DFT results

- SrCa2LaIr (space group P4/mmm): vdW-DF D(E) averaged from about 0.4 eV below to about 0.4 eV above E_F 0.691 states/eV per atom
- Ca2TiIr3 (space group P63/mmc): mBEEF D(E) averaged from about 0.4 eV below to about 0.4 eV above E_F 0.675 states/eV per atom